## zinc- and zirconium-codoped wurtzite AlN, with 8.33% and 8.33% of cation sites occupied, respectively, (0001) film at -2% biaxial strain, one quasi-random Al40Zn4Zr4N48 cell, uniform polarization reversal through the layered hexagonal structure
r²SCAN+rVV10 results
remark: this method missed its lab check; real films switch at far lower fields
Ec (intrinsic, max. path slope, forward): 40.7 MV/cm
intrinsic coercive field from the maximum slope of the switching path, backward: 40.8 MV/cm

## amorphous 2:1:1 indium-gallium-zinc oxide, Ga atom (bonded to 4 O at 1.86 to 1.92 Å), defect-free, quenched sample 8
HSE06 on r²SCAN geometries results
remark: such values missed their lab check; a learned potential made the glass
⁷¹Ga quadrupolar coupling constant C_Q: 15.4 MHz

## monoclinic ZrO2 (space group P21/c), Ca incorporated on the Zr sublattice adjacent to Al incorporated on the Zr sublattice, charge -3, atom: Ca with 7 O at 2.22 to 2.49 Å, part of the defect
HSE06 ΔSCF on r²SCAN geometries results
remark: such values missed their lab check, which had only other elements
Ca 2p BE shift referenced to the calcium-on-zirconium defect with charge -2: 0.17 eV

## bare alpha-Al2O3 (1-102), O atom (bonded to H and C, and to Al of the surface; donating an H bond to O) of intact adsorbed EtOH, coverage 0.82 per nm²
PBEsol ΔSCF on r²SCAN+rVV10 geometries results
O 1s binding energy (referenced to the vacuum level of the adsorbate-free surface, calibrated to one measured line): 538.65 eV
ΔBE(O 1s) vs. the substrate peak: 2.52 eV

## aqueous [Co(C7H6N2)(OH)(H2O)3]⁺, trigonal bipyramidal, quartet, ligand bound by 1 ring N, protonated at ring N; ligand, in any protonation state: benzimidazole
B3LYP-D4/C-PCM with no outer waters results
Co–N(ring) distance: 2.040 angstrom
bond length R(Co–OH): 1.902 angstrom
shortest Co–OH2 bond length: 2.084 angstrom
longest Co–O(H2O) bond: 2.288 angstrom

## Fe (space group Im-3m), in shear on (123) along [-1-11], other stresses relaxed
GGA-PBEsol results
stored elastic energy under 1.4% shear deformation: 0.6 meV per atom
stored elastic energy under 3.5% shear deformation: 3.6 meV per atom
stored elastic energy under 7% shear deformation: 13.6 meV per atom
stored elastic energy under 10.5% shear deformation: 28.9 meV per atom
stored elastic energy under 14% shear deformation: 47.5 meV per atom
stored elastic energy under 17.5% shear deformation: 67.7 meV per atom

## uncovered (110) face of molybdenum, band of the bend of SiH bonded to four Mo (the lower in wavenumber of 2 such; one mode per cell) at the reacting site after the step SiH3* → SiH2* + H* (earlier: SiH4 dissociates at its bond to H), 1.1 nm² cell
GGA-PBEsol results
remark: such values missed their lab check in r2SCAN+rVV10; the product may have lower forms
harmonic frequency: 444 cm-1

## reaction Al(CH3)2Cl* → Al(CH3)Cl* + CH3* on Al-terminated Al3Ti(110) precovered with 3.6 CH3CH(CH3)O per nm², 1.4 nm² cell
harmonic transition-state theory on optB88-vdW//rev-vdW-DF2 results
remark: the same calculation in rev-vdW-DF2 missed its lab check on clean surfaces' barriers; the layer rearranges into a higher form than its reference, and a lower one may exist; no saddle, and the path may rise further; may be too fast, as any rise to the separated fragments isn't counted
log10 of the probability of reaction per impinging gas molecule at 300 °C, provided the layer does not block it: -2.1

## hydroxylated monoclinic HfO2(-111), with 2.3 terminal OH and 2.3 bridging OH per nm², after 4.6 exchanges per nm² of OH for Cl, one impact of a neutral 25 eV Ar atom, incident along the normal, aimed at a point 0.1 Å from the highest Hf atom, on a line that passes 1.97 Å from Cl 1.2 Å above the top and 0.10 Å from Hf 0.3 Å below the top, slab at 0 K, depths below the host's highest atom, negative above it
r²SCAN molecular dynamics results
remark: the total energy wasn't well conserved; one trajectory, not a mean
ΔE_pot at 1.2 fs: -0.01 eV
ΔE_pot at 7.1 fs: 0.09 eV
ΔE_pot at 13 fs: 0.72 eV
ΔE_pot at 19 fs: 2.50 eV
ΔE_pot at 25.2 fs: 5.86 eV
ΔE_pot at 33.4 fs: 18.43 eV

## amorphous In-Ga-Zn oxide (In:Ga:Zn = 1:1:2), random O atom, defect-free
LAK with a full core hole on r²SCAN geometries results
remark: such values missed their lab check; a learned potential made the glass
centroid of the O K-edge X-ray absorption spectrum from 528 to 548 eV, broadened by 1 eV, aligned to the experimental peak of ZnO and averaged over the 3 O sites coordinated by 3 In and 1 Zn: 538.41 eV
normalized first moment of the O K-edge absorption spectrum over 528–548 eV (1 eV broadening, calibrated to the measured ZnO peak, 7-site average for O bound to 1 In, 1 Ga and 1 Zn): 538.51 eV
normalized first moment of the O K-edge absorption spectrum over 528–548 eV (1 eV broadening, calibrated to the measured ZnO peak, 6-site average for O bound to 1 In, 1 Ga and 2 Zn): 538.52 eV
centroid of the O K-edge X-ray absorption spectrum from 528 to 548 eV, broadened by 1 eV, aligned to the experimental peak of ZnO and averaged over the 3 O sites coordinated by 1 In and 2 Zn: 538.34 eV
centroid of the O K-edge X-ray absorption spectrum from 528 to 548 eV, broadened by 1 eV, aligned to the experimental peak of ZnO and averaged over the 9 O sites coordinated by 1 In and 3 Zn: 538.55 eV
site-averaged O K-edge XANES centroid for O coordinated by 4 Zn (3 sites, range 528–548 eV, broadening 1 eV, aligned to the experimental ZnO peak): 538.38 eV

## Al at the Σ3 (111)[1-10] symmetric tilt grain boundary in bcc W, one solute atom per 0.70 nm²
r²SCAN results
remark: this method missed its lab check
E_seg,min (from a bulk W substitutional site, negative if bound): -0.44 eV

## 4H-SiC (P63mc) doped with titanium to 3.0×10²¹ cm⁻³ (6.25% of the silicon sites), periodic array of neutral dopants, site beside 4 C (quasi-cubic), at the undoped r2SCAN lattice, site symmetry 3m, no spin-orbit coupling
HSE06 on r²SCAN geometries results
remark: not checked against measurements; another form is close in energy, and other methods may prefer it
⟨E⟩ − E_VBM of the lowest Ti d conduction-band level: 4.09 eV
bottom of the lowest Ti d level in the conduction band, above the valence band edge: 3.22 eV
lowest Ti d conduction-band resonance, upper edge above the VBM: 5.14 eV
occupancy of the lowest-energy Ti d-like state in the CB: 0.0 %
Ti-projected weight of the lowest Ti d state in the conduction band: 60 %